Hf2Au3 [P4/nmm], (100) surface, 5.3 Å film | HSE06 | computed bandgap: 0.00 eV
Hf3RuPd2, (110) film, about 9 Å thick, with Pt for the outermost Pd | HSE06 | N(E) within ~0.2 eV of EF: 0.623 states/eV per atom
scheelite-type yttrium orthovanadate, Ni atom occupying a vanadium lattice site (Ni_V), doped with 10% nickel | r2SCAN (remark: doubtful: the cells may be in different spin or electronic states, so their differences needn't come from the stated change) | total spin moment ms of the cell: 3 μB | largest local magnetic moment (spin contribution): 1.471 μB
MnFe7B8 [Cm] | PBEsol | volumetric mass density: 7.100 g/cm³ | avg. NN distance rNN: 1.954 Å | lattice parameter a: 7.950 Å | b-axis lattice constant: 5.890 Å | lattice parameter c: 5.317 Å | conventional unit-cell parameter β: 90.03 deg
Rh2ZnGe (110) [Fm-3m, No. 225], 10.6 Å slab | optB88-vdW (remark: doubtful: it includes the strain energy of another functional's geometry) | surface energy γ: 1.13 J/m^2
Hf3Ge [P1], neutral Ge interstitial, 32-atom cell, Ge-rich | PBEsol | E_form: 1.03 eV
Zr2Ir (101) [I4/mcm, No. 140], 6.4 Å slab | PBEsol | N(E) within ~0.2 eV of EF: 1.225 states/eV per atom
Ag2CuAl4 (110) [Imm2, No. 44], 11.3 Å slab | r2SCAN | avg. NN distance rNN: 2.697 Å | slab thickness between the outermost nuclei: 9.383 Å | shortest interatomic distance: 2.556 Å
Co2CuSn4 [C2/m, No. 12] | r2SCAN | N(E) within ~0.4 eV of EF: 0.577 states/eV per atom
Ca2La3Ir2 [C2/m, No. 12] | PBEsol | computed bandgap: 0.00 eV
MnFeCo2 [P4/mmm, No. 123], Ru atom occupying a Fe lattice site (Ru_Fe), sublattice concentration 1/8 | r2SCAN | energy of substitution: 0.53 eV
Hf2TiSe6 [P-31m, No. 162], 2D sheet, 1-layer | HSE06+D3 | computed bandgap: 0.86 eV